Computed values

ScInAl$_2$N$_4$ (I$\bar{4}$) (+2% biaxial strain in the (001) plane) was studied in DFT (PBE), where its calculated minimum direct band gap equals 2.555 eV.
MnRhPdSn (F$\bar{4}$3m) (at 15 GPa) was studied in DFT (PBE), where its density of states within about 0.2 eV of the Fermi energy equals 0.615 states/eV per atom, its Fermi velocity averaged over the Fermi surface equals 4.857 10⁵ m/s, its degree of spin polarisation around E$_F$ equals -23.55 % and its largest atomic spin magnetic moment equals 3.694 μB.
Within DFT (PBEsol), sodium lanthanum titanate (P4/mmm) (remark: without LO-TO splitting) is found to have a highest optical phonon frequency at Γ of 774 cm^-1.
Within PBE+D3(BJ), aluminum chloride (C2/m) (+2% biaxial strain in the (001) plane, other dimensions held) is found to have an elastic strain energy of 4.343 meV per atom and a ⟨σ$_∥$⟩ (tension positive) of 1.793 GPa.
PbHgSSe (P3m1) (at 2 GPa) was studied in DFT (PBE) (remark: doubtful), where its calculated E$_{gap}$ equals 0.3 eV.
Pb2CO2 (I-4m2) was studied in DFT-LDA (remark: doubtful: it includes the strain energy of another functional's geometry), where its formation energy from the elements equals 0.2 eV atom⁻¹.
RuNiSi4 (R-3m) was studied in DFT (PBE), where its density of states within about 0.2 eV of the Fermi energy equals 0.351 states/eV per atom.
Within DFT (PBE), ordered Cd$_{0.5}$Zn$_{0.5}$S (P$\bar{4}$m2) (-1.5% uniaxial strain along [100]) is found to have a calculated E$_{gap}$ of 1.3 eV.